Computed values

Formula & System & Functional & Remark & Solution energy (against a free Ir atom) [eV] \\
\hline
Ir atom dissolved interstitially in amorphous SiO$_{2}$ & charge q = -1, E$_{F}$ − E$_{VBM}$ = E$_{g}$/2, mean of the per-cell minimum-energy sites & HSE06 on r2SCAN geometries & not checked against measurements; a learned potential made the glass & -0.32 \\